We ran HSE06+D3 on a free-standing 2D crystal of InSb$_3$S$_6$ (space group Cmc2$_1$, no. 36) (2 layers) and found that its computed band gap is 2.12 eV.
We ran HSE06 on the (110) surface of ScIrCoGa (space group F-43m) (6.4 Å film) and found that its computed band gap is 0.00 eV.
When the (110) surface of MgCN$_2$ (magnesium carbodiimide) (space group I-42d, no. 122) (12.6 Å film) is calculated with HISS (remark: doubtful: the cells may differ in a second way, such as a distortion that only some of them made, so their differences needn't come from the stated change), the computed band gap is 5.97 eV.
We ran HSE06 on the (101) surface of Ti5AlSn2 (space group I4/mcm) (11.5 Å film) and found that its computed band gap is 0.00 eV.
When Sc$_2$ZrZn (space group P4/mmm, no. 123) is calculated with HSE06, the computed band gap is 0.00 eV.
We ran HSE06 on the BaCa$_2$Mg(110) surface (space group P4/mmm, no. 123) (5.5 Å film) and found that its computed band gap is 0.00 eV.
We ran TM on Zr$_3$S$_2$Se$_4$ (space group C2/m, no. 12) and found that its computed band gap is 0.49 eV.
When the LaAu$_2$(110) surface (space group Imma, no. 74) (5.9 Å film) is calculated with r2SCAN, the computed band gap is 0.00 eV.
When Pb$_3$CdSnS$_5$ (space group R3m, no. 160) is calculated with r2SCAN, the computed band gap is 0.62 eV.
When the La$_3$AuGa$_2$(110) surface (space group P4/mmm, no. 123) (5.3 Å film) is calculated with PBEsol, the computed band gap is 0.00 eV.
We ran r2SCAN on the HfVGe(100) surface (space group P4/nmm, no. 129) (14.6 Å film) and found that its computed band gap is 0.00 eV.
We ran optPBE-vdW on SnGe$_2$Si$_3$C$_2$ (space group Pm, no. 6) and found that its computed band gap is 0.00 eV.
When a (11-20)-oriented film of CoPt$_2$Ni$_2$Si$_4$ (about 8 Å thick, with Mo for the outermost Co) is calculated with N12, the computed band gap is 0.00 eV.
We ran r²SCAN+SOC on Ca$_2$VIr$_3$ (space group P6$_3$/mmc, no. 194) and found that its computed band gap is 0.00 eV.
We ran HSE06 on the (100) surface of ZrIn3 (space group I4/mmm) (10.6 Å film) and found that its computed band gap is 0.00 eV.
When the (100) surface of Ca2ZnNAs (space group P21/m) (6.3 Å film) is calculated with HSE06, the computed band gap is 1.00 eV.